DFT results

According to AM05, HfTa2Zr3GaBi2 (Amm2) (remark: doubtful: the reference from which the result counts may be unsound) has an energy relative to the composition-weighted average of Hf3Zr3GaBi2 and Ta3Zr3GaBi2 in their P-62m forms of -1.598 meV atom⁻¹.